First-principles data

Cd2Hg2SSeTe2 (Amm2) by r²SCAN0 → energy of mixing from Hg4SSeTe2 and Cd4SSeTe2 in the Amm2 structure -1.723 meV/atom